According to ωB97M-V/SMD//B3LYP-D4, the aqueous cleavage of the Si-Si bond of SiH(OH)-SiH2 in the ring SiH(OH)(SiH2)5 (a cluster model of amorphous silicon) by F⁻ (3 further explicit waters, etchant at 1 mol/L, associative path) (remark: this method missed its lab check; no saddle was found, so a constrained structure stands in for it) has a ΔE‡_elec (separated reactants → TS2, Si–Si bond rupture) of -28.2 kJ mol⁻¹.

At the ωB97M-V/SMD//B3LYP-D4 level, the Si-H bond of Si(OH)3-H oxidized by aqueous H2O2 in the presence of F⁻ (3 further explicit waters, etchant at 1 mol/L, its parts already together, multistep oxidation) (remark: this method missed its lab check; probably too high, as this functional overestimates saddles with a long O-O bond) shows a ΔE(TS2) relative to separated reactants, H-O formation with Si-H and O-O cleavage and H transfer of 53.1 kJ mol⁻¹.